{"compound": "Sn3Rh2S3", "space_group": "R-3", "method": "r2SCAN", "magnetic moment [μB/atom]": 0.00}